Computed values

SnPd₅Sc (space group P4/mmm) / r2SCAN / ΔE_f -0.71 eV atom⁻¹
ScNiAs (space group F-43m) / HSE06 / ΔE_f -1.14 eV atom⁻¹
Th₂La₃NaRb₆O₁₂ (space group Pnnm) / r2SCAN / ΔE_f -2.80 eV atom⁻¹
Pa₂N₃F (space group P4₂/mcm) / SCAN / ΔE_f -2.40 eV atom⁻¹
Fe₄MoSb₄ (space group I4/m) / r2SCAN / ΔE_f 0.09 eV atom⁻¹
ordered Ba₀.₅Ca₀.₅O₂ (space group P2₁/c) / r2SCAN / ΔE_f -2.05 eV atom⁻¹
Zr₂₇Pd₈N₂₄ (space group R32) / r2SCAN / ΔE_f -1.67 eV atom⁻¹
NbCs₃TeS₃ (space group P1), treated as non-magnetic / r²SCAN+rVV10 / ΔE_f -1.39 eV atom⁻¹